Calculated properties

r2SCAN meta-GGA gives KLaHfZrO6 (Cm) a mean distance from Zr to its 5 nearest neighbours of 2.056 Å and a mean distance from Hf to its 5 nearest neighbours of 2.031 Å.